formula & space group & system & method & remark & surface energy per unit area [J m⁻²] \\
\hline
(011)-oriented La3Ga2Al9 surface & Immm & - & DFT (r2SCAN) & - & 1.04 \\
(10-1)-oriented Ga4SiO8 surface & C2/m & - & DFT (r2SCAN) & - & 1.15 \\
(130)-oriented CaBi2 surface & Cmcm & - & r2SCAN+rVV10 & - & 0.57 \\
(01-12)-oriented ordered Ba0.5Sr0.5Pb3 surface & P3m1 & - & DFT (r2SCAN) & - & 0.41 \\
(100)-oriented InGa2N3 surface & Cmc21 & - & r2SCAN+rVV10 & - & 1.97 \\
(-111)-oriented Hf3SnO8 surface & P1 & - & DFT (r2SCAN) & - & 1.35 \\
Cu4Al & P213 & (211) surface & DFT (r2SCAN) & - & 1.75 \\
(10-13)-oriented TbAl2Ge2 surface & P-3m1 & - & DFT (r2SCAN) & - & 0.77 \\
(105)-oriented AgCdAlTe3 surface & I-42d & - & DFT (r2SCAN) & perhaps lowered by a distortion & 0.33 \\
(110)-oriented Hf5BN4 surface & I4/m & - & DFT (r2SCAN) & - & 2.14 \\
(211)-oriented Heusler Cu2HfAl surface & - & - & DFT (r2SCAN) & - & 1.97 \\
Zn2GaO2N & P63mc & (11-20) surface & r2SCAN+rVV10 & - & 1.66 \\
(103)-oriented CaMg5Zn2 surface & Immm & - & DFT (r2SCAN) & - & 0.75 \\
(33-1)-oriented Zn3TeS2 surface & Cc & - & DFT (r2SCAN) & - & 0.42 \\
(310)-oriented Cd2Ge2As3N surface & C2 & - & DFT (r2SCAN) & - & 0.63 \\
MnFeGa & Pnma & (210) surface & DFT (r2SCAN) & - & 1.66 \\
(111)-oriented ZrCuGeSi surface & P4/nmm & - & DFT (r2SCAN) & - & 1.58 \\
(011)-oriented CaCd2 surface & Imma & - & DFT (r2SCAN) & - & 0.62 \\
(102)-oriented WFeB surface & Pnma & - & DFT (r2SCAN) & - & 3.23 \\
Zn3TeSe2 & Cc & (101) surface & DFT (r2SCAN) & - & 0.37 \\
(021)-oriented LiBaAlF6 surface & P21/c & - & DFT (r2SCAN) & perhaps lowered by a distortion & 0.53 \\
AgAlTe2 & I-42d & (101) surface & DFT (r2SCAN) & - & 0.33 \\
(31-2)-oriented Y4HfN5 surface & C2/m & - & DFT (r2SCAN) & - & 1.22 \\
Co2FeSi & Fm-3m & (110) surface & DFT (r2SCAN) & - & 2.32 \\
(150)-oriented Y2Zn5Si surface & Cmcm & - & DFT (r2SCAN) & - & 1.35 \\
(11-21)-oriented YCuAl surface & P-62m & - & DFT (r2SCAN) & - & 1.38 \\
Bi2Pt2O7 (bismuth platinate) & Fd-3m & (100) surface & DFT (r2SCAN) & - & 1.14 \\
(110)-oriented La2ZnO4 surface & Pnma & - & DFT (r2SCAN) & - & 0.80 \\
(11-22)-oriented Mn5Ge3 surface & P63/mcm & - & DFT (r2SCAN) & - & 1.20 \\
ZrGa & I41/amd & (001) surface & DFT (r2SCAN) & - & 1.54 \\
(112)-oriented HfCuSi2 surface & P4/nmm & - & DFT (r2SCAN) & - & 1.84 \\
(100)-oriented rock-salt magnesium selenide surface & - & - & DFT (r2SCAN) & - & 0.40 \\